Computed values

compound	space group	functional	volume [Å³ per atom]
Sr2MgPBi	P4/mmm	TM	32.1
MgBeZn2Se4	Aem2	r²SCAN	22.0